Calculations on interstitial Tc in diamond cubic Si (Fd-3m) (charge 0, spin 1/2, about D2d symmetry, nucleus: Tc with 10 Si at 2.43 to 2.74 Å, part of the defect and with the most spin) with r2SCAN on HSE06 geometries (remark: not checked against measurements; sensitive to the k-mesh; rough, as it's sensitive to the k-mesh) yield a quadrupole coupling eQVzz/h of ⁹⁹Tc of -16.5 MHz.